Compound  Space group  Case  Method  Result
Al2Ga3P3Se3  Pm  -  MACE-MPA-0 (machine-learned potential)  bulk modulus 55 GPa
CdSe  P42/mnm  under +1.2% shear between [110] and [001]  r2SCAN  lowest Γ-point phonon frequency excluding acoustic modes (imaginary reported as negative) 11.38 cm⁻¹
Ag3AuBa4Sb4  C2  -  r2SCAN  E_mix (ref. BaAgSb and BaAuSb, both I41md) 1.503 meV/atom
Al3PAsSb  C222  on the lattice of Ga3PAsSb  r2SCAN  mean distance to the closest neighbouring atom 2.456 Å; mean distance d_avg of the 4 nearest atoms from the Al site 2.493 Å